DFT results

CaMn2Bi2 (P-3m1) / HSE06 / calculated energy gap: 0.90 eV
TlNdS2 (R-3m) / HSE06 (remark: 4f levels left out) / calculated energy gap: 2.16 eV
dipotassium trisulfide (K<sub>2</sub>S<sub>3</sub>) (Cmc2<sub>1</sub>) / GW (G₀W₀@r2SCAN) / calculated energy gap: 3.24 eV
cadmium zinc thiocyanate (CdZn(SCN)<sub>4</sub>) (C2) / DD-r2SCANH with spin-orbit coupling / calculated energy gap: 7.38 eV